DFT results

Hf2S3Se [C2/m]; vdW-DF-C09 (remark: doubtful); electron effective mass 0.45 electron masses
Ba4 O3 [P4̄3m, No. 215]; AM05 (remark: doubtful: the gap is so narrow that the bands may be inverted); electron effective mass 0.27 electron masses
Be4 O3 S1 [P4̄3m, No. 215]; r2SCAN; electron effective mass 0.46 electron masses
MgCd2BeTe4 [Pm]; r2SCAN+D4; electron effective mass 0.15 electron masses